[r2SCAN] zinc-blende gallium monophosphide, Ta_{i} diffusion, charge state +2, unpaired electrons: 3 (remark: If the spin changes on the way, to 1 unpaired electrons, the barrier in r2SCAN could be as low as 1.89 eV; If the spin changes on the way, to 1 unpaired electrons, the barrier in HSE06 could be as low as 2.06 eV): migration barrier in all three dimensions = 2.10 eV
[HSE06] zinc-blende ZnS, Zn-vacancy-assisted migration of Zn-site Be, charge state -2: energy barrier for three-dimensional migration = 1.74 eV, peak energy of the highest guest-atom jump = 1.74 eV
[HSE06] bixbyite yttrium(III) oxide, vacancy-mediated O self-diffusion, charge state +2 (remark: not checked against measurements): migration energy for a next-nearest-neighbour jump of 2.93 Å = 1.12 eV
[r²SCAN on a learned potential's paths] M'-type lutetium orthotantalate, vacancy-mediated O self-diffusion, ion charge: -2, path: the easiest: migration energy barrier = 1.08 eV
[r²SCAN on a learned potential's paths] Ba5Ta4O15 (P-3m1), Ba migration by the vacancy mechanism, charge: 2, path: the easiest: migration energy barrier = 1.44 eV
[HSE06] bixbyite indium sesquioxide, Na_{i} diffusion, charge state +1: energy barrier for three-dimensional migration = 1.14 eV
[r2SCAN] fcc platinum, Pt-vacancy-assisted migration of Pt-site Cu: energy barrier for three-dimensional migration = 1.24 eV, peak energy of the highest guest-atom jump = 0.75 eV, diffusion activation energy Q = 1.86 eV, energy required to form a vacancy = 0.58 eV, E_bind of the vacancy-impurity complex (attractive if > 0) = -0.03 eV [lab value: Pt (Fm-3m): activation energy of diffusion = 55.7 kcal/mol (for Cu)]
[r2SCAN] ordered zinc-blende SiGe, Au_{i} diffusion, charge state -1: migration barrier in all three dimensions = 0.65 eV
[RPA+ on r²SCAN's orbitals] zinc-blende ZnSe, Cr_{i} diffusion, charge state +1, unpaired electrons: 5 (remark: this method missed its lab check): migration barrier in all three dimensions = 0.41 eV
[HSE06] zinc-blende boron monoarsenide, Si_{i} diffusion, charge state 0 (remark: this method missed its lab check): migration barrier in all three dimensions = 1.91 eV
[HSE06 on a learned potential's paths] CaGa4O7 (C2/c, no. 15), vacancy-mediated Ca self-diffusion, ion charge: 2, path: the easiest: migration energy barrier = 3.39 eV
[HSE06] zinc-blende gallium monoarsenide, As-vacancy-assisted migration of As-site Se, charge state -2: energy barrier for three-dimensional migration = 3.08 eV, peak energy of the highest guest-atom jump = 2.96 eV
[r²SCAN+rVV10 on a learned potential's paths] Nb2Te3 (C2/m, no. 12), vacancy-mediated Te self-diffusion, path: the easiest: migration energy barrier = 1.41 eV
[r2SCAN] diamond-cubic germanium, Ni_{i} diffusion, charge state 0: energy barrier for three-dimensional migration = 0.33 eV
[r²SCAN on a learned potential's paths] CaBiO2Cl (P2_1/m, no. 11), vacancy-mediated Ca self-diffusion, ion charge: 2, path: the easiest: migration energy barrier = 1.39 eV
[RPA+ on r²SCAN's orbitals] LiTaO3, Ni migration by the interstitial mechanism, rhombohedral, charge 0 (remark: this method missed its lab check): (0 0 1) in-plane migration barrier = 0.59 eV
[HSE06] β-gallia, O-vacancy-assisted migration of O-site S, charge state 0 (remark: this method missed its lab check): ΔEm ([0 1 0] direction) = 3.55 eV
[r2SCAN] BN, Ti migration by the interstitial mechanism, hexagonal, charge +2, unpaired electrons: 2 (remark: this method missed its lab check): (0 0 1) in-plane migration barrier = 0.90 eV
[CCSD(T) embedded in RPA+] 4H-carborundum, Ru_{i} diffusion, charge state +2 (remark: The region's orbitals weren't clearly set apart from the rest in both structures, so the two regions may not be alike; this method missed its lab check): (0 0 1) in-plane migration barrier = 3.53 eV
[CCSD(T) embedded in RPA+] zinc-blende aluminium arsenide, S_{i} diffusion, charge state -2 (remark: r2SCAN's value in the smaller cell, where this and the later corrections are taken, differs from the larger cell's by 0.24 eV): migration barrier in all three dimensions = 1.42 eV
[r2SCAN] WS2, Co migration by the interstitial mechanism, bulk 2H, charge +1, unpaired electrons: 2 (remark: this method missed its lab check): (0 0 1) in-plane migration barrier = 0.54 eV
[HSE06] ordered crystalline indium gallium zinc oxide, Br_{i} diffusion, charge state +1: barrier to migration in the [0 1 0] direction = 1.25 eV
[r2SCAN] ZnO (P63mc), Be migration by the vacancy mechanism, wurtzite, on Zn's site, paired with a vacancy of Zn, charge -2: energy barrier for three-dimensional migration = 1.64 eV, peak energy of the highest guest-atom jump = 1.64 eV
[HSE06] bulk 2H-molybdenum(IV) sulfide, S-vacancy-assisted migration of S-site N, charge state -1, unpaired electrons: 2 (remark: this method missed its lab check): (0 0 1) in-plane migration barrier = 2.69 eV
[r²SCAN on a learned potential's paths] monoclinic HfO2 (P21/c), O migration by the vacancy mechanism, charge: -2, path: the easiest: migration energy barrier = 0.78 eV
[HSE06 on a learned potential's paths] yttrium monoaluminate perovskite, vacancy-mediated Y self-diffusion, ion charge: 3, path: the easiest: migration energy barrier = 3.98 eV
[HSE06] ordered ferroelectric hafnium zirconate, Ar_{i} diffusion, charge state 0 (remark: r2SCAN's barrier changed by -0.35 eV from the smaller supercell to the larger, so it may not be converged in the cell's size): barrier to migration in the [0 0 1] direction = 1.45 eV
[RPA+ on r²SCAN's orbitals] zircon-type hafnium(IV) silicate, N_{i} diffusion, charge state +3 (remark: this method missed its lab check): migration barrier in all three dimensions = 2.56 eV
[r2SCAN] rhombohedral yttrium oxide fluoride, Cr_{i} diffusion, charge state +3, unpaired electrons: 3 (remark: r2SCAN's barrier changed by +0.56 eV from the smaller supercell to the larger, so it may not be converged in the cell's size; In r2SCAN the search met a form with two or more host atoms on other elements' sites, 2.6 eV under the path's top): energy barrier for migration within the (0 0 1) plane = 3.35 eV, upper bound to the energy barrier for migration in three dimensions = 4.20 eV
[HSE06] YF3 (Pnma), N migration by the interstitial mechanism, orthorhombic, charge -3 (remark: r2SCAN's barrier changed by +0.31 eV from the smaller supercell to the larger, so it may not be converged in the cell's size): barrier to migration in the [0 0 1] direction = 1.58 eV
[r2SCAN] hcp elemental ruthenium, Ru-vacancy-assisted migration of Ru-site Pt: energy barrier for migration within the (0 0 1) plane = 2.49 eV, peak energy of the highest guest-atom jump = 2.39 eV, upper bound to the energy barrier for migration in three dimensions = 2.42 eV, diffusion activation energy Q = 5.10 eV, energy required to form a vacancy = 2.89 eV, E_bind of the vacancy-impurity complex (attractive if > 0) = 0.28 eV
[RPA+ on HSE06's orbitals] hexagonal lanthanum(III) oxide, Li_{i} diffusion, charge state +1 (remark: The lowest form's or the saddle's largest moves, in the smaller cell and then in HSE06, add up to over 0.8 Å, so HSE06's value is less sure; this method missed its lab check): (0 0 1) in-plane migration barrier = 0.47 eV